Calculated properties

monoclinic HfO2(010) between W(110) electrodes, W atom (bonded to 2 O at 2.21 to 2.23 Å, 7 W at 2.74 to 3.35 Å and 1 Hf at 3.61 Å; in the electrode's outer plane) in a stack
functional: r2SCAN meta-GGA
remark: one small model of the interface
ground-state atoms-in-molecules (AIM) charge on W: 0.42 e

clean W(110), surface W atom (bonded to H and 10 W, and to C and Al of the adsorbate; 0.1 Å above the adsorbate-free surface's top heavy atom) beside reacted AlMe3 (split into CH3Al (on W) and 2 × CH3 (on W)), adsorbed at a surface density of 0.88 × 10¹⁴ per cm²
functional: r2SCAN on r2SCAN+rVV10 geometries
remark: other products may be lower
initial-state Bader charge of W (no core hole): 0.13 e
net Bader charge of the core-ionized tungsten atom, core-hole charge included: -0.47 e

2H-tungsten diselenide, P substitutional on Se (P_Se), 2H polytype, experimental lattice constants, charge state -1
functional: r2SCAN meta-GGA
mean Bader charge on 3 W atoms at 2.4 Å from the defect centre: 1.04 e
mean Bader charge on 7 Se atoms at 3.3 Å from the defect centre: -0.55 e
mean Bader charge on 3 Se atoms at 3.7 Å from the defect centre: -0.53 e
mean Bader charge on 2 W atoms at 4.1 Å from the defect centre: 1.08 e
mean Bader charge on 4 Se atoms at 4.6 Å from the defect centre: -0.56 e

orthorhombic Hf0.5Zr0.5O2 sandwiched between W(001) electrodes with 6.0 additional O atoms/nm², W atom (bonded to 13 W at 2.68 to 3.38 Å; 1.6 Å into the electrode from the electrode's outer plane that the polarization points away from) in a stack
functional: r2SCAN meta-GGA
remark: one small model of the interface; the stack has a lower, rebuilt form
ground-state atoms-in-molecules (AIM) charge on W: -0.01 e

tungsten interstitial in amorphous NbN, starting positions at the largest voids, after relaxation, mean over sites
functional: r2SCAN meta-GGA
remark: a learned potential made the glass
q_Bader(W) at the lowest-barrier saddle point: 0.91 e
QTAIM atomic volume of W at the saddle point of the hop with the smallest migration barrier: 16.2 Å^3
magnetic moment on W at the transition state for the lowest-energy-barrier hop: 0.0 μB
dNN(W) at the saddle point of the lowest-barrier hop: 1.99 Å

HfN (Fm-3m), interstitial W
functional: r2SCAN meta-GGA
net Bader charge of tungsten: 0.26 e
W magnetic moment: 0.0 μB
Ω_rel: 27.6 Å^3
minimum W-N distance: 2.03 Å
minimum W-Hf distance: 2.28 Å

cobalt disilicide (No. 225), interstitial W (W_i)
functional: r2SCAN meta-GGA
net Bader charge of tungsten: 0.33 e
W magnetic moment: 0.0 μB
Ω_rel: 14.1 Å^3
minimum W-Si distance: 2.48 Å
minimum W-Co distance: 2.64 Å

amorphous Al2O3 with 7.2 OH per nm², W atom (in C12H31N4W; bonded to 4 N, and to O of the surface) of reacted W(NtBu)2(NMe2)2 (turned into C12H31N4W (with H from the slab, on O)), coverage 0.45 per nm²
functional: r2SCAN on r2SCAN+rVV10 geometries
remark: one small patch, and a learned potential made the glass; the surface is metastable, as it has a lower form; other products may be lower
initial-state Bader charge of W (no core hole): 2.45 e
net Bader charge of the core-ionized tungsten atom, core-hole charge included: 2.21 e
adsorbate Bader electron gain in the core-hole state (overstates charge transfer): 0.15

platinum (No. 225), substitutional W on the Pt site at the (111) intrinsic stacking fault
functional: r2SCAN meta-GGA
Bader charge of W at the site nearest the fault plane: 1.52 e
dNN(W), site closest to fault plane: 2.747 Å
Bader charge on W in the bulk-like region far from the fault: 1.53 e
W nearest-neighbour distance far from the fault plane: 2.732 Å
ΔV_rel at a site remote from the fault plane: -0.1 Å^3

substitutional W on the Ti site in amorphous Ti42Si8N50, average over sites
functional: r2SCAN meta-GGA
remark: a learned potential made the glass
W Bader charge: 1.44 e
Bader region volume of the W atom: 14.0 Å^3
atomic magnetic moment of W: 0.0 μB
d_min(W–X), X = any neighbouring atom: 2.01 Å

clean Rh(111), W atom (in C4O4W; bonded to 4 C, and to 3 Rh of the surface) of reacted W(CO)6 (split into C4O4W (on Rh) and 2 × CO (on Rh)), adsorbed at a surface density of 1.01 × 10¹⁴ per cm²
functional: r2SCAN on r2SCAN+rVV10 geometries
remark: other products may be lower
initial-state Bader charge of W (no core hole): 1.45 e
net Bader charge of the core-ionized tungsten atom, core-hole charge included: 1.04 e
adsorbate Bader electron gain in the core-hole state (overstates charge transfer): 1.12

amorphous SiO2 with a surface OH density of 4.1 nm⁻², W atom (in F4W; bonded to 4 F, and to 2 O of the surface) of the adsorbed product of the step O-H* + O-WF5* → (O)2WF4* + HF (earlier: WF6 binds at O-H and loses F as HF), adsorbed at a surface density of 0.69 × 10¹⁴ per cm²
functional: r2SCAN on r2SCAN+rVV10 geometries
remark: one small patch, and a learned potential made the glass; the surface is metastable, as it has a lower form; the product may have lower forms
initial-state Bader charge of W (no core hole): 3.32 e